Calculated properties

Calculations on YAuAgGa in Imm2, No. 44 with HISS yield a computed band gap of 0.00 eV.

Calculations on InGaO<sub>3</sub> in Cmc2<sub>1</sub>, No. 36 with DD-r2SCANH yield a computed band gap of 4.45 eV. In experiments on InGaO3 (β-Ga2O3 type, C2/m), the band gap is 3.3 eV (approximate).

With r2SCAN50, we obtain for Al<sub>6</sub>AsSb<sub>5</sub> in Pmm2, No. 25 a computed band gap of 3.54 eV.

Calculations on Na3VS3Se in R3m (on the lattice of Ag3VS3Se) with HSE06 yield a computed band gap of 2.79 eV.